Computed values

Crystal  Space group  System  Theory  Remark  Calculated widest gap near the Fermi level [eV]  Calculated gap between filled and empty levels [eV]  experiment
manganese(II) selenide  R-3m, #166  neutral v_{Mn}, 28-atom cell  revPBE  doubtful: the moment doesn't fit the electron count, so bands are partly filled on this k-mesh  0.607  0.000  undoped MnSe (NaCl type, Fm-3m): band gap 2.5 eV